Calculated properties

ωB97M-V//ωB97X-D3(BJ) run on gaseous BBr2(SH), name: dibromo(sulfanyl)borane finished: proportion of B 2p character in the extra electron's orbital in the optimised anion structure = 45 %, proportion of Br 4p character in the extra electron's orbital in the optimised anion structure = 20 %, proportion of B 2s character in the extra electron's orbital in the optimised anion structure = 10 %, proportion of H 1s character in the extra electron's orbital in the optimised anion structure = 8 %, portion of the geometry-optimised anion's extra-electron orbital falling outside the shells occupied in the free atoms = 15 %, root-mean-square radius of the excess electron's orbital at the optimized anion geometry = 1.9 Å